First-principles data

- Mn2CoNi (Pmmm): PBE volume 11.2 Å³/atom
- trigonal ordered W0.75Mo0.25SSe (P3m1, #156), +2.4% [1-100] uniaxial strain: GFN1-xTB (tight binding) calculated band gap 1.36 eV